crystal	system	functional	remark	passivation reaction energy (negative if exothermic) exchanging atoms with Si and α-Ga (Fermi level at mid-gap of GaAs) [eV]
Ga dangling bond (backed by two As and one O) with Si in place of the Ga near the interface of Al2O3 on Ga-terminated GaAs(001)	interface 1 (cation-terminated upper (001) face of GaAs under Al2O3), 0.7 Å into GaAs	HSE06	one site in one model; a hybrid's energy for a metal is a doubtful reference; not checked against measurements	0.73